DFT results

rhombohedral AsTe₇S₁₆ [R3̄m] was studied in HSE06+D3, where its volume equals 22.8 Å³/atom.

The (100) surface of Na2Mo3Te3O16 [C2] (atoms: as cut, against: water) was studied in r2SCAN+rVV10, where its semilocal ionisation energy equals 7.53 eV and its semilocal electron affinity equals 4.86 eV.